Computed values

AgNi5 [Pmmm], on the lattice of AgCu5 by HSE06 -> density of electronic states g(E) within roughly 0.2 eV on either side of the Fermi level 0.293 states/eV per atom, spin polarisation near the Fermi level -23.44 %, highest spin magnetic moment among all atomic sites 0.974 μB
orthorhombic In₂B₃N₂Sb₃ [Imm2, orthorhombic] by r2SCAN+SOC (remark: doubtful) -> density of electronic states g(E) within roughly 0.2 eV on either side of the Fermi level 0.261 states/eV per atom
cubic LiBa₂RuO₆ [Fm3̄m, cubic] by r2SCAN+rVV10 -> density of electronic states g(E) within roughly 0.2 eV on either side of the Fermi level 0.570 states/eV per atom
tetragonal IrCu₂Al [I4/mmm, tetragonal] by LDA -> density of electronic states g(E) within roughly 0.2 eV on either side of the Fermi level 0.490 states/eV per atom, average band velocity magnitude at EF 5.366 10⁵ m/s